Simulation summary

BaCuP [P63/mmc] was studied in DFT-HSE06, where its theoretical minimum direct energy gap equals 0.94 eV, its density equals 5.45 g/cm3 and its energy relative to the most stable decomposition products equals -94 meV/atom. Within DFT-HSE06, InLu3Se6 [P2_1/m] is found to have a theoretical minimum direct energy gap of 1.82 eV. α-cadmium indium selenide was studied in DFT-HSE06, where its theoretical minimum direct energy gap equals 1.82 eV. Measurements on CdIn2Se4 (P-42m) find a smallest direct gap of 1.72 eV (pseudocubic, 300 K, optical). Within DFT-HSE06, FeMgCsSe2S [Cmcm] is found to have a theoretical minimum direct energy gap of 2.24 eV. RbCdSb [P63/mmc] was studied in HSEsol, where its theoretical minimum direct energy gap equals 0.66 eV, its density equals 4.86 g/cm3 and its energy relative to the most stable decomposition products equals 20 meV/atom. Within DFT-HSE06, LiFeP [P4/nmm] is found to have a theoretical minimum direct energy gap of 1.08 eV. Al2BeSeS3 [R-3m] was studied in DFT-PBE, where its theoretical minimum direct energy gap equals 1.80 eV. Lu2SiO4S [P4/nmm] was studied in DFT-PBE, where its theoretical minimum direct energy gap equals 2.44 eV.